Computed values

SevenNet-0 (machine-learned potential) predicts that ZnB4Ge (No. 47) (remark: doubtful: it relaxed to a cell whose proportions differ from the given one's by over 8%) has a formation energy per atom of 0.44 eV atom⁻¹. DFT-PBE predicts that KSnPBr2 (P-6m2) (remark: doubtful) has a mean density of states in a window of roughly ±0.2 eV centred on E_F of 0.684 states/eV per atom. DFT-PBE predicts that FePd (No. 221) (remark: not the ground state) has a mean density of states in a window of roughly ±0.2 eV centred on E_F of 1.435 states/eV per atom, a mean Fermi speed of 2.785 10⁵ m/s, a spin polarization around the Fermi energy of -83.27 %, a single-crystal elastic constant C11 of 117.5 GPa, a single-crystal elastic constant C12 of 175.0 GPa and a single-crystal elastic constant C44 of 63.95 GPa. DFT-PBE predicts that a 2D sheet of SbNbC2 (uniaxial ΔL/L_0 = +2.4% along the in-plane direction orthogonal to a shortest lattice vector) (remark: doubtful) has an E_vac − E_VBM of 5.82 eV. PET-MAD-S 1.6 (machine-learned potential) gives Ge2N2O (No. 44) (under uniaxial strain of +1.5% in the [010] direction) an E(ε) − E(0) of 1.582 meV per atom and a σ (uniaxial, tension positive) of 2.456 GPa. DFT-PBE predicts that SnWO5 (No. 31) (under uniaxial strain of +3% in the [100] direction) has a directionally averaged hole effective mass (harmonic mean) of 2.480 m0, an E(ε) − E(0) of 8.225 meV per atom and a σ (uniaxial, tension positive) of 6.034 GPa. DFT-PBE gives cubic SrSnO3 a static k value of 90.5. In the lab, SrSnO3 (perovskite, Pnma) shows a static permittivity of 18 (ceramic, 293 K, at 1 MHz). HSEsol gives perovskite CsCaCl3 ((110) in-plane biaxial strain of +3%, no out-of-plane cell relaxation) a computed min. direct gap of 6.450 eV. PBE+D3(BJ) gives LiAuSe (No. 194) (at the lattice parameters of LiAuTe) (remark: doubtful: it relaxed to a cell whose proportions differ from the given one's by over 8%; without LO-TO splitting) a highest optical phonon frequency at Γ of 264 cm-1. DFT (LDA) predicts that rock-salt GeS (No. 225) has a formation energy per atom of -0.35 eV atom⁻¹. When GeS (Pnma) is measured, the formation enthalpy is -69 kJ/mol, or -0.358 eV/atom (298 K). DFT-PBEsol gives AuCu3-type ScIn3 (biaxial ε_∥ = +2%, (001) plane) a density of 7.154 g cm⁻³, an average nearest-neighbor distance of 3.156 angstrom, a shortest In–neighbor distance in the first coordination shell of 3.156 angstrom, a largest In–ligand distance in the first coordination shell of 3.210 angstrom and an out-of-plane strain normal to (001) of -1.438 %. DFT-r2SCAN predicts that Na3AlF6 (No. 225) has a lattice parameter along the a axis of 7.846 angstrom, a density of 2.887 g cm⁻³ and an average nearest-neighbor distance of 2.024 angstrom. As measured, it has a density of 2.77 g/cm³ (cubic, high-temperature phase, stable above 565 C).